DFT results

At the r²SCAN+rVV10 level, NdYBr5 in P21/m shows an E_f of -2.08 eV/atom.
According to DFT (r2SCAN), lanthanum dititanate (La2Ti2O7) in C2/m has an E_f of -3.55 eV/atom.
At the DFT (r2SCAN) level, Sr2HfPd3Sb4 in P-4m2 shows an E_f of -0.82 eV/atom.
At the DFT (r2SCAN) level, FeCoPdPt in I-4m2 shows an E_f of -0.20 eV/atom.
At the DFT (r2SCAN) level, LaVON2 in P1 shows an E_f of -2.01 eV/atom.
At the DFT (r2SCAN) level, SrAu3Sn in I4mm shows an E_f of -0.53 eV/atom.
At the DFT (r2SCAN) level, MgZrIr2 in P4/mmm shows an E_f of -0.80 eV/atom.
According to DFT (r2SCAN), NbFe3 in P6_3/mmc has an E_f of 0.07 eV/atom.
According to DFT (r2SCAN), CuZn3Al12 in P4/mmm has an E_f of 0.02 eV/atom.
Measurements on FeAl3 (C2/m) find a formation enthalpy of -25 kcal/mol (298 K). At the DFT (r2SCAN) level, iron trialuminide (FeAl3) in Cmcm shows an E_f of -0.17 eV/atom.
When NiCl2·4H2O (P21/c) is measured, the formation enthalpy is -363.5 kcal/mol for NiCl2(H2O)4 (single crystal, 291 K). According to r²SCAN+U+rVV10, NiCl2·4H2O in P21/c has an E_f of -1.10 eV/atom.
According to DFT (r2SCAN), TaW3Mo8 in Immm has an E_f of -0.05 eV/atom.
At the DFT (r2SCAN) level, SrAu2GaGe in P4/nmm shows an E_f of -0.59 eV/atom.
At the r²SCAN+rVV10 level, C24H28EuLiN8S4 in C2 shows an E_f of -0.16 eV/atom.
At the r²SCAN+rVV10 level, (HCl)2(Br2) in P-1 shows an E_f of -0.40 eV/atom.
According to DFT (r2SCAN), NaCa2C3H in P4/mbm has an E_f of -0.26 eV/atom.